Cd1 Hg5 S2 Te4 (space group P3m1), point defect Sb_Te (site 3 of 4), on 1 of 12 sublattice sites / r2SCAN meta-GGA / substitution energy: 1.03 eV
KNaLaNbO5 (space group P4/nmm), Hf substituting for Nb, 1 in 4 / optPBE-vdW (remark: doubtful: it includes the strain energy of another functional's geometry) / substitution energy: 1.02 eV
In2 Pt1 (space group Fm-3m), point defect Sn_Pt, on 1 of 8 sublattice sites / HSE06 hybrid DFT / substitution energy: 1.97 eV
α-MoB2 (space group P6/mmm), Gd substituting for Mo, 1 in 8 / r2SCAN meta-GGA / substitution energy: -0.95 eV